First-principles data

Task: estimate the r2SCAN+rVV10 result for Cs2LiCuCl4 (Fddd).
Answer: energy above the hull (EAH) 11 meV per atom, cohesive energy 3.43 eV atom⁻¹ and crystal density 3.51 g/cm³

Q: What does HSE06 give for LaPdO3 (R-3c)?
A: The calculated band gap is 0.00 eV.

Q: What does r2SCAN+U+rVV10 shifted to the HSE06 gap give for fluckite (CaMn(HAsO4)2·2H2O)?
A: The index of refraction at 589 nm along a principal axis tilted 49° from b is 1.66, the 589 nm refractive index for polarization 26° off the c-axis is 1.67 and the refractive index at 589 nm for light polarized at 42° to a is 1.68.

Q: What does r2SCAN give for Zr3Rh4Cu (Pmmm)?
A: The unscreened Drude plasma energy is 4.19 eV, the lowest principal unscreened plasma frequency is 3.51 eV, the lowest plasmon energy is 12.25 eV, the αs (opaque sample) is 46 %, the daylight transmission at 10 nm thickness is 19 % and the spectral extent of optical hyperbolicity is 0.00 eV.

Task: estimate the r2SCAN+rVV10 result for Rb2DyBiSe4 (P2/m).
Answer: minimum dysprosium–selenium bond distance d_min 2.88 Å, minimum bismuth–selenium bond distance d_min 2.95 Å and minimum rubidium–selenium bond distance d_min 3.38 Å

Task: estimate the r2SCAN result for Rb4RuO4 (C2/m).
Answer: absolute value of eQV_zz/h at the oxygen nucleus 1.31 MHz and highest ν_NQR(O) 0.392 MHz

Task: estimate the r2SCAN result for CoUSe3 (Pnma).
Answer: Co 3d partial density of states at the Fermi level per eV per Co atom 0.32, U 6d partial density of states at the Fermi level per eV per U atom 0.068, U 5f partial density of states at the Fermi level per eV per U atom 0.51 and Se 4p partial density of states at the Fermi level per eV per Se atom 0.15

Q: What does r2SCAN give for NiRuTe4 (P21/c)?
A: The n(Ni 3d) per atom summed over filled states is 8.7, the normalized first moment of the occupied Ni 3d projected density of states about EF is -2.40 eV, the n(Ru 4d) per atom summed over filled states is 7.5, the normalized first moment of the occupied Ru 4d projected density of states about EF is -2.22 eV, the n(Te 5s) per atom summed over filled states is 1.8 and the normalized first moment of the occupied Te 5s projected density of states about EF is -11.89 eV.